Calculated properties

We ran PBE+D3(BJ) on MgCd5Se3Te3 (P3m1) (remark: doubtful: the cell isn't fully relaxed) and found that its calculated minimum direct energy gap is 0.346 eV.